W2TaNbC4 (Pmmm) / r2SCAN+SOC / average DOS within approximately ±0.2 eV of the Fermi level 0.403 states/eV per atom
Ca₂PdZn₂ (Immm) / hybrid DFT (HSE06) (remark: without LO-TO splitting) / ω_max(Γ) 218 1/cm
CuSn₂Sb (R3̄m) / DFT (PBEsol) / c-axis resistivity scaling figure of merit (ρ0λ) 6.622 10⁻¹⁶ Ω m²
ScAg₂Zn (Fm3̄m) / r2SCAN+D3(BJ)-ATM+SOC / calculated Eg 0.00 eV
SrThCl6 (R-3) / DFT (PBEsol) (remark: doubtful: two programs disagree under PBEsol) / ν (Hill average) 0.223
BaMgAu2Zn2 (P-3m1), on the lattice of BaMgAu2Al2 / DFT-LDA / average DOS within approximately ±0.2 eV of the Fermi level 0.534 states/eV per atom
Sr₄HfPbO₈ (P2/m) / WC / calculated Eg 2.02 eV
CoVO₃ (Cmcm) / HISS / calculated Eg 4.77 eV